Calculated properties

monoclinic PbSn4O9 (space group C2, no. 5) by HSE06 hybrid DFT → computed Eg 3.70 eV
triclinic Li2HPSe4 (space group P1, no. 1) by LC-ωPBE → computed Eg 7.70 eV
In5P3Sb2 (space group Imm2) by vdW-DF2 → computed Eg 0.00 eV
Ga2TaSbO8 (space group Cmmm), at 6 GPa by vdW-DF-C09 → computed Eg 1.25 eV
BaSrYVO6 (space group I-4) by HSE06 hybrid DFT → computed Eg 2.99 eV
orthorhombic Hf4TiV (space group Amm2, no. 38) by PBEsol+SOC → computed Eg 0.00 eV
tetragonal MnPd2Ag (space group P4/mmm, no. 123), 16 GPa by HSE06 hybrid DFT → computed Eg 0.00 eV
TiMnPt2 (space group P4/mmm) by DFT (PBEsol) → computed Eg 0.00 eV
rhombohedral Cd4Pb3S6Se (space group R3m, no. 160) by r2SCAN meta-GGA → computed Eg 0.97 eV
cubic BaAlBr6 (space group Fm-3m, no. 225), 6 GPa by r2SCAN meta-GGA → computed Eg 0.00 eV
NbIrCuAl5 (space group P3m1) by HSE06 hybrid DFT → computed Eg 0.00 eV
AlB2-type TaB2 (space group P6/mmm), +3.6% shear strain between [0001] and [11-20] by DFT (PBEsol) → computed Eg 0.00 eV; vs measured: unstrained TaB2 (P6/mmm): band gap = 0 eV (metallic, no gap)